Simulation summary

compound, space group, case, method, remark, result
"As (0001) (R-3m) grown on W (100) (Im-3m), lattice match 4", -, -, r2SCAN+rVV10, -, work of interfacial separation 3.19 J/m^2; smallest cross-interface atomic separation 2.50 Å; work function difference (As minus W) -0.129 eV
Ba4Te2I3, Immm, -, DFT (r2SCAN), -, magnetization M 0.0 μ_B/atom
BaAg₂ (112) (Imma) grown on Cs (110) (Im-3m), -, -, r2SCAN+rVV10, -, work of interfacial separation 0.536 J/m^2; smallest cross-interface atomic separation 3.55 Å; work function difference (BaAg₂ minus Cs) 0.661 eV
Zr3N, R-3c, -, DFT (r2SCAN), -, mean atomic volume 18 Å^3/atom
Hf₅Ge₃, P6₃/mcm, "partner: MgO(001), face: (1 0 1)", r2SCAN+rVV10, -, work of adhesion Wad on MgO(001) (r2SCAN+rVV10) 1.23 J/m^2; r2SCAN+rVV10 wetting ratio with MgO(001) 0.27
GdSi/GaP (001) Schottky junction, -, -, DFT (r2SCAN), -, interfacial energy -0.373 J/m^2
"interface of β-Al₀.₂₅In₀.₂₅Ga₁.₅O₃ with β-AlGa₀.₅In₀.₅O₃, coherently strained to (001)-oriented β-Ga₂O₃", -, -, a dielectric-dependent hybrid + SOC, -, conduction-band offset (β-AlGa0.5In0.5O3 minus β-Al0.25In0.25Ga1.5O3) 0.140 eV; theoretical bandgap of β-Al₀.₂₅In₀.₂₅Ga₁.₅O₃ 5.04 eV; theoretical bandgap of β-AlGa0.5In0.5O3 5.14 eV
TaC (100) (Fm-3m) grown on In₂Si₂O₇ (010) (C2/m), -, -, r2SCAN+rVV10, this method failed a lab check: work of separation, work of interfacial separation 1.86 J/m^2